With DFT (r2SCAN), we obtain for NaGaH4 (space group Cmcm) a Raman shift of the strongest line from 1500 to 3000 cm⁻¹ of 1909 cm⁻¹, a Raman scattering efficiency of the strongest peak in the 1500–3000 cm⁻¹ range of 433.3 10⁻⁹ per cm and steradian, a Raman efficiency summed over all non-longitudinal modes between 1500 and 3000 cm⁻¹ of 997.4 10⁻⁹ per cm and steradian and a peak area of the strongest Raman mode in the 1500–3000 cm⁻¹ region normalized to the area of the entire spectrum of 35 %.